Simulation summary

the gas-phase reaction Al(MeCp)(CH3)2 → Al(CH3)2 + MeCp | CCSD(T)//PBE0-D3(BJ) (remark: not checked against measurements) | reaction enthalpy at 298 K: 327.9 kJ mol⁻¹
the gas-phase reaction ZrCp2(OtBu)2 → ZrCp2(OH)(OtBu) + Me2C=CH2 | PBE0-D3(BJ) (remark: not checked against measurements) | reaction enthalpy at 298 K: 78.3 kJ mol⁻¹ | entropy of reaction at 298 K and 1 bar: 187 J/(mol K)